Compound  Symmetry  Theory  net magnetization [μB/atom]
TiCrTe2  #164  r2SCAN  1.23